PET-OMat-S (machine-learned potential) gives a neutral missing Ga atom (V_Ga) (site 2 of 2) in D022-Ga3Ti (Ti-rich environment, 36 atoms per supercell) a defect formation enthalpy ΔH_f of 0.99 eV. LAK predicts that a neutral Ru interstitial (Ru_i) in NRu2Zr4 (Fd-3m) (relative to the pure elements, supercell of 28 atoms) (remark: doubtful: it includes the strain energy of another functional's geometry) has a defect formation enthalpy ΔH_f of 5.55 eV. GGA-PBE predicts that a neutral Sb antisite on the Ga site (Sb_Ga) in ordered In0.5Ga0.5As0.5Sb0.5 (P3m1) (relative to the pure elements, supercell of 36 atoms) (remark: doubtful: it includes the strain energy of another functional's geometry) has a defect formation enthalpy ΔH_f of 1.99 eV. DFT-LDA gives a neutral N vacancy (site 2 of 4) in ZrTiN2 (Cmmm) (32-atom cell, from the pure elements) (remark: doubtful: it includes the strain energy of another functional's geometry) a defect formation enthalpy ΔH_f of 3.57 eV. rev-vdW-DF2 gives a neutral missing Mo atom (V_Mo) (site 1 of 2) in C2MoSi (P3m1) (relative to the pure elements, supercell of 32 atoms) (remark: doubtful: it includes the strain energy of another functional's geometry) a defect formation enthalpy ΔH_f of 3.39 eV. MACE-MPA-0 (machine-learned potential) predicts that a neutral In antisite on the Sc site (In_Sc) in Cu2InO4Sc (P2/m) (relative to the pure elements, supercell of 32 atoms) has a defect formation enthalpy ΔH_f of 4.79 eV. PET-OMAD-S (machine-learned potential) gives a neutral Cu antisite on the Te site (Cu_Te) in ordered CuIn0.5Ga0.5Te2 (I-4) (relative to the pure elements, supercell of 32 atoms) a defect formation enthalpy ΔH_f of 2.59 eV. DFT-LDA predicts that a neutral missing C atom (Va_C) (4-fold site) in C2SbV (R3m) (relative to the pure elements, supercell of 28 atoms) (remark: doubtful: it includes the strain energy of another functional's geometry) has a defect formation enthalpy ΔH_f of -1.20 eV. MACE-MPA-0 (machine-learned potential) predicts that a neutral Al vacancy (8-fold site) in Ru4CoNiAl6 (Cmmm) (36-atom cell, from the pure elements) has a defect formation enthalpy ΔH_f of 3.65 eV. MACE-MPA-0 (machine-learned potential) gives neutral interstitial C (C_i) in ScSn3 (P63/mmc) (Sc-rich environment, 24 atoms per supercell) a defect formation enthalpy ΔH_f of 1.56 eV. GGA-PBEsol predicts that a neutral P antisite on the Pt site (P_Pt) (site 4 of 5) in ordered Pt5TlAs0.5P0.5 (Pmmm) (relative to the pure elements, supercell of 28 atoms) has a defect formation enthalpy ΔH_f of 1.59 eV. GGA-PBE gives a neutral missing In atom (V_In) in ordered In0.25Ga0.5Al0.25As (R3m) (relative to the pure elements, supercell of 32 atoms) (remark: doubtful) a defect formation enthalpy ΔH_f of 2.71 eV. GGA-PBE gives a neutral Li interstitial in Li2HfWO6 (R3) (40-atom cell, from the pure elements) a defect formation enthalpy ΔH_f of -0.64 eV. GGA-PBEsol gives a neutral missing Zn atom (V_Zn) in TeZn (I-4m2) (biaxially strained by +1.5% in the (001) plane, supercell of 32 atoms, zinc-rich) a defect formation enthalpy ΔH_f of 2.28 eV. DFT-LDA predicts that a neutral missing N atom (V_N) (site 2 of 2) in beta-Ge3N4 (N-rich environment, 28 atoms per supercell) (remark: doubtful: it includes the strain energy of another functional's geometry) has a defect formation enthalpy ΔH_f of 3.64 eV. GGA-PBEsol predicts that a neutral Al-on-P antisite (next to 2 Al and 2 In) in InAl2P3 (Imm2) (30-atom cell, from the pure elements) has a defect formation enthalpy ΔH_f of 3.65 eV. PET-OMat-S (machine-learned potential) predicts that a neutral missing N atom (V_N) (next to 3 Al and 1 In) in ordered In0.5Al0.5N (P3m1) (relative to the pure elements, supercell of 36 atoms) has a defect formation enthalpy ΔH_f of 3.03 eV. PET-OMAD-S (machine-learned potential) gives a neutral N vacancy in GaAlNP (Pmm2) (32-atom cell, from the pure elements) a defect formation enthalpy ΔH_f of 2.57 eV. GGA-PBEsol gives a neutral missing Ge atom (Va_Ge) in Ge3V (Pm-3n) (Ge-rich environment, 32 atoms per supercell) (remark: doubtful) a defect formation enthalpy ΔH_f of -0.34 eV. GGA-PBE gives a neutral Pt antisite on the Sn site (Pt_Sn) in PtSnTe4 (P2/m) (relative to the pure elements, supercell of 24 atoms) (remark: doubtful: it includes the strain energy of another functional's geometry) a defect formation enthalpy ΔH_f of -0.93 eV. PET-OMAD-S (machine-learned potential) gives a neutral C-on-Nb antisite in TaNb2C3 (I4/mmm) (30-atom cell, from the pure elements) a defect formation enthalpy ΔH_f of 8.02 eV. GGA-PBE predicts that a neutral missing Al atom (V_Al) in Al2NbRu4Ti (R-3m) (relative to the pure elements, supercell of 32 atoms) (remark: doubtful: it includes the strain energy of another functional's geometry) has a defect formation enthalpy ΔH_f of 4.87 eV. PET-OMat-S (machine-learned potential) predicts that a neutral missing Sc atom (V_Sc) (site 1 of 3) in InN5Sc3Y (Cm) (relative to the pure elements, supercell of 30 atoms) has a defect formation enthalpy ΔH_f of 8.79 eV. MACE-MPA-0 (machine-learned potential) predicts that a neutral Bi antisite on the Se site (Bi_Se) (site 2 of 4) in a sheet of BiSb3Se4Te2 (relative to the pure elements, supercell of 20 atoms) has a defect formation enthalpy ΔH_f of 0.68 eV.